crystal & space group & case & theory & result \\
\hline
Cd$_2$ZnSe$_2$Te & I$\bar{4}$m2 & - & LMBJ & theoretical band-gap energy 1.77 eV \\
AgBSe$_2$ & Cc & at 4 GPa & r2SCAN0 & theoretical smallest direct gap 2.644 eV \\
LiC$_2$S$_2$ & C2/m & - & MS0 & mean atomic volume 18.6 A^3/atom \\
Ti$_2$Se & P6$_3$/mmc & - & DFT (LDA) & density of electronic states g(E) within roughly 0.2 eV on either side of the Fermi level 0.606 states/eV per atom \\
TiRhNi$_2$ & I4/mmm & at 4.5 GPa & DFT (LDA) & density of electronic states g(E) within roughly 0.2 eV on either side of the Fermi level 1.296 states/eV per atom; avg. Fermi velocity v$_F$ 1.845 10⁵ m/s; spin polarization near the Fermi level -10.58 %; maximum spin magnetic moment on a single atom 0.118 μ_B \\
InMgF$_3$ & Pm$\bar{3}$m & - & DFT-PBEsol & incompressibility 76 GPa \\
VTa & P4/nmm & - & DFT-PBEsol & in-plane ρ$_0$ × λ (⊥ c) 4.334 10⁻¹⁶ Ω m²; c-axis resistivity–mean free path product 4.681 10⁻¹⁶ Ω m² \\
TiMoN$_2$ & I4$_1$/amd & - & SevenNet-l3i5 (machine-learned potential) & formation energy from the elements -0.94 eV/atom \\
SrInAlGe$_2$ & P3m1 & - & DFT-PBEsol & incompressibility 53 GPa \\
In$_2$Al$_3$As$_3$P$_2$ & R3m & +1% (0001) biaxial strain, out-of-plane dimension fixed & DFT-HSE06 & theoretical band-gap energy 2.06 eV \\
WNbS2Se2 & P-6m2 & - & r2SCAN+D3(BJ) & unit cell dimension a 3.301 Å; c 12.66 Å; crystal density 6.932 g cm⁻³; average nearest-neighbor distance ⟨d$_{NN}$⟩ 2.501 Å \\
MgCdZn$_3$Te$_5$ & R3m & - & SevenNet-0 (machine-learned potential) & incompressibility 40 GPa \\